We ran PET-MAD-S 1.6 (machine-learned potential) on ordered Hg0.6Zn0.4S0.2Te0.8 in Cm, no. 8 and found that its lowest ω_opt(Γ) (< 0 if imaginary) is 18.99 cm⁻¹.
We ran PBEsol on Nb2Ti2CN3 in Amm2, no. 38 and found that its lowest ω_opt(Γ) (< 0 if imaginary) is 182.8 cm⁻¹, its electron-phonon mass enhancement parameter λ is 0.695 and its mean free path of electrons at 300 K is 2.456 nm.
When Al8Ir2RhTi in P4/mmm, no. 123 is calculated with PET-OMat-S (machine-learned potential), the lowest ω_opt(Γ) (< 0 if imaginary) is 61.20 cm⁻¹.
When Al4Cu3Rh in P4/mmm, no. 123 is calculated with r2SCAN, the lowest ω_opt(Γ) (< 0 if imaginary) is 96.43 cm⁻¹.